{"formula": "Hf3CN2", "sg": "C2/m", "xc": "r2SCAN meta-GGA", "avg. NN distance at the Hf site (6 neighbors) [Å]": 2.277}